DFT results

## Al7In [Fm-3m]
r²SCAN results
density of states within about 0.2 eV of the Fermi level: 0.394 states/eV per atom

## TaCo2Ga [Fm-3m], -1.2% biaxial strain in the (001) plane
r²SCAN results
density of states within about 0.2 eV of the Fermi level: 0.195 states/eV per atom
mean Fermi velocity: 4.985 10⁵ m/s
spin polarisation near the Fermi level: 99.69 %
largest spin moment on one atom: 1.144 μB
energy relative to the unstrained cell: 3.557 meV/atom
mean in-plane stress, positive in tension: -3.568 GPa

## Y4RuZn3 [P4/mmm]
rev-vdW-DF2 results
density of states within about 0.2 eV of the Fermi level: 0.861 states/eV per atom

## YIn2Al [P4/mmm]
vdW-DF2 results
remark: doubtful
density of states within about 0.2 eV of the Fermi level: 0.465 states/eV per atom
mean Fermi velocity: 6.925 10⁵ m/s